Simulation summary

DFT (r2SCAN) predicts that RhSbS in Pmn21 (-0.75% uniaxial strain along [100]) has a d_max from Sb to its first coordination shell of 2.562 Å and a mean transverse normal strain of 0.219 %.
DFT (r2SCAN) predicts that orthorhombic Cu₆BiSbSe₈ in No. 38 ((001) biaxial strain, ε = +3.6%) has a d_max from Sb to its first coordination shell of 2.715 Å and an out-of-plane strain ε⊥ for the (001) orientation of -5.345 %.
DFT (r2SCAN) gives orthorhombic Sr₄Pd₈Bi₃Sb in No. 42 ((010) biaxial strain, ε = +1.5%) a d_max from Sb to its first coordination shell of 2.743 Å and an out-of-plane strain ε⊥ for the (010) orientation of -1.531 %.
DFT (PBEsol) gives orthorhombic Ti₆CrSb₂ in No. 38 (-1% uniaxial deformation along [001]) a d_max from Sb to its first coordination shell of 2.826 Å and a mean transverse normal strain of 0.443 %.
DFT (r2SCAN) predicts that Au6InSb in Pmm2 has a d_max from Sb to its first coordination shell of 3.069 Å.
DFT (r2SCAN) gives monoclinic In₅P₂Bi₂Sb in No. 5 ((001) biaxial strain, ε = -0.75%) a d_max from Sb to its first coordination shell of 2.850 Å and an out-of-plane strain ε⊥ for the (001) orientation of 0.659 %.
DFT (r2SCAN) predicts that Lu2Sc6SbAs7 in Imm2 (+2% uniaxial strain along [010]) has a d_max from Sb to its first coordination shell of 2.910 Å and a mean transverse normal strain of -0.318 %.
DFT (r2SCAN) gives orthorhombic Al₃In₃P₂N₃Sb in No. 25 ((100) biaxial strain, ε = +1%) a d_max from Sb to its first coordination shell of 2.715 Å and an out-of-plane strain ε⊥ for the (100) orientation of -0.956 %.